First-principles data

low-density a-InGaZnO₄ model with ρ = 5.53 g·cm⁻³, Ga atom (bonded to 5 O; 2.98 Å from the defect) at interstitial H (charge -1; as a hydroxyl; nearest metals Zn at 2.5 Å, Ga at 2.6 Å, In at 2.7 Å, Zn at 2.8 Å and Ga at 3.0 Å) / r2SCAN meta-GGA (remark: not checked against measurements; a learned potential made the glass; the structure isn't a minimum in HSE06; metals trap two of the electrons, and in HSE06 such forms are almost never as stable as charge +1; includes a lasting rearrangement of the glass; without the cell's charged background, about 0.2 eV higher per unit of positive charge; with the core hole its sign may differ) / Ga 1s binding energy shift in the initial-state approximation, relative to the Ga mean in the pristine film 0.39 eV / Ga 1s binding energy shift in the initial-state approximation, relative to the same atom without the defect -0.06 eV